crystal, symmetry, system, method, result
NbMo₂, Fd3̄m, -, DFT-r2SCAN, formation energy from the elements 0.09 eV per atom
CoNiZn₂(110), Fm3̄m, 6.0 Å thick, PET-OMat-S (machine-learned potential), surface energy σ 1.64 J/m2